Formula; Case; Functional; Remark; Mean cation Bader charge in cation layer 1 (counted from the polarization's positive face) [e]; Mean cation Bader charge in cation layer 2 (counted from the polarization's positive face) [e]
slab model of the orthorhombic Pca21 HfO2 (001) surface (free-standing, 2 cation layers); polar axis [001], clean surfaces, cell relaxed in plane, unrelaxed areas, surfaces named by the polarization before relaxation; r2SCAN+rVV10; "not checked against measurements; the film left that phase as it relaxed, and what it became depends on the search"; 2.58; 2.58